crystal, system, theory, remark, result
an O vacancy with added H near the interface of amorphous Al2O3 on β-Ga2O3(-201), 5.0 Å into the amorphous Al2O3 from interface 1, r2SCAN meta-GGA, one site in one model; not checked against measurements, "binding energy of H relative to a free H atom (positive if bound), charge state +1 before and after binding 3.81 eV"
N on O's site with added H near the interface of amorphous SiO2 on amorphous InGaZnO4 (model 2), "within non-crystalline InGaZnO4, 6.4 Å from interface no. 1", HSE06 hybrid DFT, one site in one model; its depth differs with its charge; not checked against measurements, "binding energy of H relative to a free H atom (positive if bound), charge state 0 before and after binding 4.43 eV; hydrogen binding energy (positive when bound, relative to the free atom) for EF at the bottom of the conduction band of amorphous InGaZnO4 3.05 eV"